Task: estimate the r²SCAN result for W2BeB2 (Cmmm, No. 65).
Answer: formation energy -0.25 eV/atom

Task: estimate the r2SCAN+rVV10 result for Tl2PbF6 (Fm-3m, No. 225).
Answer: formation energy -2.08 eV/atom

Task: estimate the r²SCAN result for LiGd4RhSi4 (P21/m, No. 11).
Answer: formation energy -0.83 eV/atom

Task: estimate the r2SCAN+rVV10 result for Mg7Zr2S11 (C2/m, No. 12).
Answer: formation energy -1.69 eV/atom

Q: What does r2SCAN+rVV10 give for Pb2GeSiO6 (R-3)?
A: The formation energy is -2.00 eV/atom.

Task: estimate the r2SCAN+rVV10 result for AgCoP2Se6 (P-31c).
Answer: formation energy -0.18 eV/atom

Task: estimate the GGA-PBE result for Ni9Ga (P4/m, No. 83) (nonmagnetic calculation).
Answer: formation energy -0.08 eV/atom

Task: estimate the r²SCAN result for BaB2S4 (Cc, No. 9).
Answer: formation energy -1.15 eV/atom

Q: What does r2SCAN+rVV10 give for NaGeCl3 (P212121)?
A: The formation energy is -1.44 eV/atom.

Task: estimate the r²SCAN result for SrCaBi (I4/mmm, No. 139).
Answer: formation energy -0.85 eV/atom

Q: What does r²SCAN give for V4O5 (I4/m, No. 87)?
A: The formation energy is -2.50 eV/atom.

Task: estimate the HSE result for MgZr(BO3)2 (R-3, No. 148).
Answer: formation energy -2.92 eV/atom

Experiment gives Rb2UO4 (I4/mmm) a formation enthalpy of -452 kcal/mol, or -2.8001 eV/atom (298 K, solution-reaction calorimetry).
Q: What does r²SCAN give for Rb2UO4 (I4/mmm, No. 139)?
A: The formation energy is -2.84 eV/atom.

Q: What does r²SCAN give for Na3LuSnO5 (C2/m, No. 12)?
A: The formation energy is -2.35 eV/atom.

Task: estimate the r²SCAN result for Cs2LuAlO4 (P21).
Answer: formation energy -2.80 eV/atom

Q: What does r²SCAN give for RbLi2AlF6 (R-3c, No. 167)?
A: The formation energy is -3.46 eV/atom.

Q: What does r²SCAN give for Fe7Co9 (Pm-3m, No. 221)?
A: The formation energy is -0.18 eV/atom.

Task: estimate the GGA-PBE result for YMg3 (Pm-3m, No. 221).
Answer: formation energy -0.07 eV/atom

Task: estimate the r²SCAN result for RaBaTi2Se6 (Pmc21, No. 26).
Answer: formation energy -1.75 eV/atom

Q: What does r²SCAN give for K3NiO2(O2)2 (C2/c, No. 15)?
A: The formation energy is -1.02 eV/atom.

Task: estimate the r²SCAN result for Ca2YN2 (Pmmn, No. 59).
Answer: formation energy -1.28 eV/atom

Q: What does r²SCAN give for RbPt3AuSn4 (Cm)?
A: The formation energy is -0.41 eV/atom.

Task: estimate the r²SCAN result for CaMoC2 (P63/mmc, No. 194).
Answer: formation energy -0.09 eV/atom

Q: What does r²SCAN give for BaNi2P4 (Cmce, No. 64)?
A: The formation energy is -0.74 eV/atom.